DFT results

| crystal | symmetry | system | method | result |
|---|---|---|---|---|
| HfTaNb4B8 (hafnium tantalum niobium boride) | C2/m | - | r²SCAN | density of electronic states g(E) within roughly 0.4 eV on either side of the Fermi level 0.236 states/eV per atom |
| Pd3Cu2AgIn2 intermetallic | R3m | - | SevenNet-0 (machine-learned potential) | single-crystal elastic constant C11 159.0 GPa; single-crystal elastic constant C12 113.9 GPa; single-crystal elastic constant C13 95.00 GPa; single-crystal elastic constant C33 174.0 GPa; single-crystal elastic constant C44 6.02 GPa |
| Sr2MgIn3 intermetallic | Cm | - | MACE-MPA-0 (machine-learned potential) | B_0 29 GPa |
| K2NiF4-type ZrBa2O4 | - | strained +3% in shear between [001] and [100] | r²SCAN | strain energy E_s 2.168 meV per atom; σ_shear 1.357 GPa |